transition-state theory on PBE0-D3(BJ) run on gas-phase reaction Ir(EtCp)(chd) + H2 → IrH(chd) + EtCpH, chd: 1,3-cyclohexadiene (remark: not checked against measurements; the saddle lies below the separated products; oxidative addition wasn't searched) finished: log10 k_eff (s⁻¹) per molecule at 100 Pa co-reactant pressure and 200 °C = -16.2, log10 k_eff (s⁻¹) per molecule at 100 Pa co-reactant pressure and 300 °C = -11.5, log10 k_eff (s⁻¹) per molecule at 100 Pa co-reactant pressure and 400 °C = -8.2
transition-state theory on PBE0-D3(BJ) run on gas-phase reaction Si(OEt)4 + H2S → Si(OEt)3(SH) + EtOH (remark: not checked against measurements; the barrier from the reactants' complex may be much higher) finished: log10 k_eff (s⁻¹) per molecule at 100 Pa co-reactant pressure and 200 °C = -10.8, log10 k_eff (s⁻¹) per molecule at 100 Pa co-reactant pressure and 300 °C = -8.6, log10 k_eff (s⁻¹) per molecule at 100 Pa co-reactant pressure and 400 °C = -7.0
transition-state theory on r2SCAN-D4//PBE0-D3(BJ) run on gas-phase reaction Ta(NEtMe)5 + NH3 → Ta(NH2)(NEtMe)4 + HNEtMe (remark: not checked against measurements; the barrier from the reactants' complex may be much higher) finished: log10 k_eff (s⁻¹) per molecule at 100 Pa co-reactant pressure and 200 °C = -0.9, log10 k_eff (s⁻¹) per molecule at 100 Pa co-reactant pressure and 300 °C = -0.4, log10 k_eff (s⁻¹) per molecule at 100 Pa co-reactant pressure and 400 °C = -0.1
transition-state theory on ωB97M(2)//PBE0-D3(BJ) run on gas-phase reaction Ga(NEt2)3 + HF → GaF(NEt2)2 + HNEt2 (remark: not checked against measurements; the reactants first form a complex; the barrier from the reactants' complex may be much higher) finished: log10 k_eff (s⁻¹) per molecule at 100 Pa co-reactant pressure and 300 °C = 6.4, log10 k_eff (s⁻¹) per molecule at 100 Pa co-reactant pressure and 400 °C = 5.8
transition-state theory on r2SCAN-D4//PBE0-D3(BJ) run on gas-phase reaction SiH2(NMe2)2 + HF → SiH2F(NMe2) + HNMe2 (remark: not checked against measurements; the barrier from the reactants' complex may be much higher) finished: log10 k_eff (s⁻¹) per molecule at 100 Pa co-reactant pressure and 200 °C = 2.7, log10 k_eff (s⁻¹) per molecule at 100 Pa co-reactant pressure and 300 °C = 2.6, log10 k_eff (s⁻¹) per molecule at 100 Pa co-reactant pressure and 400 °C = 2.6
transition-state theory on ωB97M-V//PBE0-D3(BJ) run on gas-phase reaction AlHMe2 + NH3 → AlMe2(NH2) + H2 (remark: not checked against measurements; the barrier from the reactants' complex may be much higher) finished: log10 k_eff (s⁻¹) per molecule at 100 Pa co-reactant pressure and 200 °C = 1.6, log10 k_eff (s⁻¹) per molecule at 100 Pa co-reactant pressure and 300 °C = 1.8, log10 k_eff (s⁻¹) per molecule at 100 Pa co-reactant pressure and 400 °C = 2.0
transition-state theory on ωB97M(2)//PBE0-D3(BJ) run on gas-phase reaction MoCl4 + NH3 → MoCl3(NH2) + HCl (remark: not checked against measurements; the barrier from the reactants' complex may be much higher) finished: log10 k_eff (s⁻¹) per molecule at 100 Pa co-reactant pressure and 200 °C = -2.7, log10 k_eff (s⁻¹) per molecule at 100 Pa co-reactant pressure and 300 °C = -1.6, log10 k_eff (s⁻¹) per molecule at 100 Pa co-reactant pressure and 400 °C = -0.8
transition-state theory on ωB97M(2)//PBE0-D3(BJ) run on gas-phase reaction InMe2(dmp) + NH3 → InMe2(NH2) + NMe2Pr, dmp: 3-dimethylaminopropyl (remark: not checked against measurements; the barrier from the reactants' complex may be much higher) finished: log10 k_eff (s⁻¹) per molecule at 100 Pa co-reactant pressure and 200 °C = -10.8, log10 k_eff (s⁻¹) per molecule at 100 Pa co-reactant pressure and 300 °C = -8.5, log10 k_eff (s⁻¹) per molecule at 100 Pa co-reactant pressure and 400 °C = -6.9
transition-state theory on ωB97M-V//PBE0-D3(BJ) run on gas-phase reaction Ga(OMe)3 + H2S → Ga(OMe)2(SH) + MeOH (remark: not checked against measurements; the reactants first form a complex; the barrier from the reactants' complex may be much higher) finished: log10 k_eff (s⁻¹) per molecule at 100 Pa co-reactant pressure and 200 °C = 3.8, log10 k_eff (s⁻¹) per molecule at 100 Pa co-reactant pressure and 300 °C = 3.6, log10 k_eff (s⁻¹) per molecule at 100 Pa co-reactant pressure and 400 °C = 3.4
transition-state theory on ωB97M-V//PBE0-D3(BJ) run on gas-phase reaction Co(MeCp)(CO)2 + H2 → CoH(CO)2 + MeCpH (remark: not checked against measurements; the products need a change of spin; oxidative addition wasn't searched) finished: log10 k_eff (s⁻¹) per molecule at 100 Pa co-reactant pressure and 200 °C = -19.0, log10 k_eff (s⁻¹) per molecule at 100 Pa co-reactant pressure and 300 °C = -15.0, log10 k_eff (s⁻¹) per molecule at 100 Pa co-reactant pressure and 400 °C = -12.2
transition-state theory on CCSD(T)//PBE0-D3(BJ) run on gas-phase reaction PMe3 + HF → PMe2F + CH4 (remark: not checked against measurements; the barrier from the reactants' complex may be much higher) finished: log10 k_eff (s⁻¹) per molecule at 100 Pa co-reactant pressure and 200 °C = -25.3, log10 k_eff (s⁻¹) per molecule at 100 Pa co-reactant pressure and 300 °C = -20.3, log10 k_eff (s⁻¹) per molecule at 100 Pa co-reactant pressure and 400 °C = -16.7
transition-state theory on PBE0-D3(BJ) run on gas-phase reaction SbEt3 + HF → SbEt2F + C2H6 (remark: not checked against measurements; the barrier from the reactants' complex may be much higher) finished: log10 k_eff (s⁻¹) per molecule at 100 Pa co-reactant pressure and 200 °C = -10.4, log10 k_eff (s⁻¹) per molecule at 100 Pa co-reactant pressure and 300 °C = -8.1, log10 k_eff (s⁻¹) per molecule at 100 Pa co-reactant pressure and 400 °C = -6.4
transition-state theory on ωB97M(2)//PBE0-D3(BJ) run on gas-phase reaction SnMe(NMe2)3 + HF → SnF(NMe2)3 + CH4 (remark: not checked against measurements; the barrier from the reactants' complex may be much higher) finished: log10 k_eff (s⁻¹) per molecule at 100 Pa co-reactant pressure and 200 °C = -8.0, log10 k_eff (s⁻¹) per molecule at 100 Pa co-reactant pressure and 300 °C = -6.2, log10 k_eff (s⁻¹) per molecule at 100 Pa co-reactant pressure and 400 °C = -4.9
transition-state theory on ωB97M-V//PBE0-D3(BJ) run on gas-phase reaction SiHMe3 + HF → SiHMe2F + CH4 (remark: not checked against measurements; the barrier from the reactants' complex may be much higher) finished: log10 k_eff (s⁻¹) per molecule at 100 Pa co-reactant pressure and 200 °C = -13.1, log10 k_eff (s⁻¹) per molecule at 100 Pa co-reactant pressure and 300 °C = -10.3, log10 k_eff (s⁻¹) per molecule at 100 Pa co-reactant pressure and 400 °C = -8.3
transition-state theory on ωB97M-V//PBE0-D3(BJ) run on gas-phase reaction Ga(tBu)3 + NH3 → Ga(tBu)2(NH2) + isobutane (remark: not checked against measurements; the barrier from the reactants' complex may be much higher) finished: log10 k_eff (s⁻¹) per molecule at 100 Pa co-reactant pressure and 200 °C = -5.0, log10 k_eff (s⁻¹) per molecule at 100 Pa co-reactant pressure and 300 °C = -3.7, log10 k_eff (s⁻¹) per molecule at 100 Pa co-reactant pressure and 400 °C = -2.8
transition-state theory on ωB97M-V//PBE0-D3(BJ) run on gas-phase reaction Zn(OiPr)2 + HF → ZnF(OiPr) + iPrOH (remark: not checked against measurements; the saddle lies below the separated products; the reactants first form a complex; the barrier from the reactants' complex may be much higher) finished: log10 k_eff (s⁻¹) per molecule at 100 Pa co-reactant pressure and 400 °C = 6.3
transition-state theory on PBE0-D3(BJ) run on gas-phase reaction Mo(acac)3 + NH3 → Mo(NH2)(acac)2 + Hacac, acac: acetylacetonato (remark: not checked against measurements; the saddle lies below the separated products; the barrier from the reactants' complex may be much higher) finished: log10 k_eff (s⁻¹) per molecule at 100 Pa co-reactant pressure and 200 °C = -10.9, log10 k_eff (s⁻¹) per molecule at 100 Pa co-reactant pressure and 300 °C = -8.5, log10 k_eff (s⁻¹) per molecule at 100 Pa co-reactant pressure and 400 °C = -6.7
transition-state theory on r2SCAN-D4//PBE0-D3(BJ) run on gas-phase reaction V(OtBu)4 + H2O → V(OH)(OtBu)3 + tBuOH (remark: not checked against measurements; the barrier from the reactants' complex may be much higher) finished: log10 k_eff (s⁻¹) per molecule at 100 Pa co-reactant pressure and 200 °C = -2.4, log10 k_eff (s⁻¹) per molecule at 100 Pa co-reactant pressure and 300 °C = -1.6, log10 k_eff (s⁻¹) per molecule at 100 Pa co-reactant pressure and 400 °C = -1.1
transition-state theory on PBE0-D3(BJ) run on gas-phase reaction AlHMe2 + HF → AlHMeF + CH4 (remark: not checked against measurements; the reactants first form a complex; the barrier from the reactants' complex may be much higher) finished: log10 k_eff (s⁻¹) per molecule at 100 Pa co-reactant pressure and 200 °C = 6.1, log10 k_eff (s⁻¹) per molecule at 100 Pa co-reactant pressure and 300 °C = 5.6, log10 k_eff (s⁻¹) per molecule at 100 Pa co-reactant pressure and 400 °C = 5.2
transition-state theory on ωB97M(2)//PBE0-D3(BJ) run on gas-phase reaction Te(SiMe3)2 + H2O → Te(SiMe3)(OH) + SiHMe3 (remark: not checked against measurements; the barrier from the reactants' complex may be much higher) finished: log10 k_eff (s⁻¹) per molecule at 100 Pa co-reactant pressure and 200 °C = -31.7, log10 k_eff (s⁻¹) per molecule at 100 Pa co-reactant pressure and 300 °C = -25.6, log10 k_eff (s⁻¹) per molecule at 100 Pa co-reactant pressure and 400 °C = -21.4
transition-state theory on PBE0-D3(BJ) run on gas-phase reaction Nb(NMe2)5 + HF → NbF(NMe2)4 + HNMe2 (remark: not checked against measurements; the reactants first form a complex; the barrier from the reactants' complex may be much higher; at the collision or kT/h limit) finished: log10 k_eff (s⁻¹) per molecule at 100 Pa co-reactant pressure and 300 °C = 6.9
transition-state theory on ωB97M-V//PBE0-D3(BJ) run on gas-phase reaction WCp2H2 + H2O → WCp2H(OH) + H2 (remark: not checked against measurements; the barrier from the reactants' complex may be much higher) finished: log10 k_eff (s⁻¹) per molecule at 100 Pa co-reactant pressure and 200 °C = -21.3, log10 k_eff (s⁻¹) per molecule at 100 Pa co-reactant pressure and 300 °C = -17.1, log10 k_eff (s⁻¹) per molecule at 100 Pa co-reactant pressure and 400 °C = -14.2
transition-state theory on r2SCAN-D4//PBE0-D3(BJ) run on gas-phase reaction SnF4 + H2O → SnF3(OH) + HF (remark: not checked against measurements; the saddle lies below the separated products; the reactants first form a complex; the barrier from the reactants' complex may be much higher) finished: log10 k_eff (s⁻¹) per molecule at 100 Pa co-reactant pressure and 200 °C = 4.9, log10 k_eff (s⁻¹) per molecule at 100 Pa co-reactant pressure and 300 °C = 4.6, log10 k_eff (s⁻¹) per molecule at 100 Pa co-reactant pressure and 400 °C = 4.4
transition-state theory on ωB97M-V//PBE0-D3(BJ) run on gas-phase reaction SnMe(NMe2)3 + NH3 → Sn(NH2)(NMe2)3 + CH4 (remark: not checked against measurements; the barrier from the reactants' complex may be much higher) finished: log10 k_eff (s⁻¹) per molecule at 100 Pa co-reactant pressure and 200 °C = -16.3, log10 k_eff (s⁻¹) per molecule at 100 Pa co-reactant pressure and 300 °C = -13.0, log10 k_eff (s⁻¹) per molecule at 100 Pa co-reactant pressure and 400 °C = -10.6
transition-state theory on PBE0-D3(BJ) run on gas-phase reaction Si2H6 + H2O → SiH3(OH) + SiH4 (remark: not checked against measurements; the barrier from the reactants' complex may be much higher) finished: log10 k_eff (s⁻¹) per molecule at 100 Pa co-reactant pressure and 200 °C = -13.6, log10 k_eff (s⁻¹) per molecule at 100 Pa co-reactant pressure and 300 °C = -10.6, log10 k_eff (s⁻¹) per molecule at 100 Pa co-reactant pressure and 400 °C = -8.5
transition-state theory on CCSD(T)//PBE0-D3(BJ) run on the gas-phase reaction TiEt4 + NH3 → TiEt3(NH2) + C2H6 (remark: not checked against measurements; the barrier from the reactants' complex may be much higher) finished: log10 k_eff (s⁻¹) per molecule at 100 Pa co-reactant pressure and 200 °C = -3.7, log10 k_eff (s⁻¹) per molecule at 100 Pa co-reactant pressure and 300 °C = -2.8, log10 k_eff (s⁻¹) per molecule at 100 Pa co-reactant pressure and 400 °C = -2.1
transition-state theory on ωB97M-V//PBE0-D3(BJ) run on the gas-phase reaction SiBr4 + HF → SiFBr3 + HBr (remark: not checked against measurements; the barrier from the reactants' complex may be much higher) finished: log10 k_eff (s⁻¹) per molecule at 100 Pa co-reactant pressure and 200 °C = -10.0, log10 k_eff (s⁻¹) per molecule at 100 Pa co-reactant pressure and 300 °C = -7.6, log10 k_eff (s⁻¹) per molecule at 100 Pa co-reactant pressure and 400 °C = -5.9
transition-state theory on CCSD(T)//PBE0-D3(BJ) run on gas-phase reaction YCp3 + H2O → YCp2(OH) + CpH (remark: not checked against measurements; the saddle lies below the separated products; the barrier from the reactants' complex may be much higher) finished: log10 k_eff (s⁻¹) per molecule at 100 Pa co-reactant pressure and 200 °C = 0.9, log10 k_eff (s⁻¹) per molecule at 100 Pa co-reactant pressure and 300 °C = 1.3, log10 k_eff (s⁻¹) per molecule at 100 Pa co-reactant pressure and 400 °C = 1.6
transition-state theory on ωB97M(2)//PBE0-D3(BJ) run on gas-phase reaction SiH2(NMe2)2 + H2O → SiH2(NMe2)(OH) + HNMe2 (remark: not checked against measurements; the barrier from the reactants' complex may be much higher) finished: log10 k_eff (s⁻¹) per molecule at 100 Pa co-reactant pressure and 200 °C = -5.4, log10 k_eff (s⁻¹) per molecule at 100 Pa co-reactant pressure and 300 °C = -4.1, log10 k_eff (s⁻¹) per molecule at 100 Pa co-reactant pressure and 400 °C = -3.1
transition-state theory on PBE0-D3(BJ) run on gas-phase reaction InBr3 + H2S → InBr2(SH) + HBr (remark: not checked against measurements; the saddle lies below the separated products; the barrier from the reactants' complex may be much higher) finished: log10 k_eff (s⁻¹) per molecule at 100 Pa co-reactant pressure and 200 °C = 1.9, log10 k_eff (s⁻¹) per molecule at 100 Pa co-reactant pressure and 300 °C = 2.1, log10 k_eff (s⁻¹) per molecule at 100 Pa co-reactant pressure and 400 °C = 2.2
transition-state theory on PBE0-D3(BJ) run on gas-phase reaction Cu(dmap)2 + NH3 → Cu(NH2)(dmap) + Hdmap, dmap: 1-dimethylamino-2-propoxo (remark: not checked against measurements; the saddle lies below the separated products; the barrier from the reactants' complex may be much higher) finished: log10 k_eff (s⁻¹) per molecule at 100 Pa co-reactant pressure and 200 °C = -2.4, log10 k_eff (s⁻¹) per molecule at 100 Pa co-reactant pressure and 300 °C = -1.6, log10 k_eff (s⁻¹) per molecule at 100 Pa co-reactant pressure and 400 °C = -1.1
transition-state theory on r2SCAN-D4//PBE0-D3(BJ) run on gas-phase reaction Sb(OtBu)3 + H2O → Sb(OH)(OtBu)2 + tBuOH (remark: not checked against measurements; the barrier from the reactants' complex may be much higher) finished: log10 k_eff (s⁻¹) per molecule at 100 Pa co-reactant pressure and 200 °C = -2.2, log10 k_eff (s⁻¹) per molecule at 100 Pa co-reactant pressure and 300 °C = -1.5, log10 k_eff (s⁻¹) per molecule at 100 Pa co-reactant pressure and 400 °C = -1.0